DFT results

orthorhombic RuTi3 [Cmcm, orthorhombic] | SCAN | formation energy from the elements: -0.43 eV atom⁻¹